Calculated properties

formula, symmetry, method, result
Ni2CuAl, P4/mmm, DFT-r2SCAN, unscreened plasma energy of free electrons 4.09 eV; least unscreened plasma energy over polarisations 3.54 eV; plasmonic quality −ε1/ε2 at 633 nm 0.50; sunlight absorbed by an opaque piece 36 %; daylight through a 10 nm film 27 %; mean interband ε2 from 800 to 2500 nm 51
intermetallic TaNb4Mo5, P4/mmm, DFT-r2SCAN, mean Bader basin volume (Ta) 15.6 Å³; mean Bader basin volume (Nb) 15.0 Å³; mean Bader basin volume (Mo) 18.2 Å³
tungsten iron boride W3FeB4, Pmm2, DFT-r2SCAN, largest spin moment within a sphere 2.42 μB
intermetallic ZrBeCd, Cmcm, DFT-r2SCAN, field gradient Vzz (Zr) 3.93 ×10²¹ V/m²; field gradient's asymmetry (Zr) 0.01; quadrupole coupling size (Zr) 16.7 MHz; highest NQR line (Zr) 5.02 MHz; field gradient Vzz (Be) 0.17 ×10²¹ V/m²; field gradient's asymmetry (Be) 0.73